TiAl2 (space group I41/amd), -1.6% biaxial strain in the (100) plane
functional: EAM (force field)
energy relative to the unstrained cell: 5.105 meV/atom
mean in-plane stress, positive in tension: -3.198 GPa

Sr2NiO3Br (space group P4/nmm, tetragonal)
functional: GGA-PBEsol
density of states within about 0.4 eV of the Fermi level: 0.364 states/eV per atom
spin polarisation near the Fermi level: 17.52 %
shear modulus (Hill average): 27.03 GPa
Young's modulus (Hill average): 65.08 GPa
elastic constant C11: 138.1 GPa
elastic constant C12: 51.89 GPa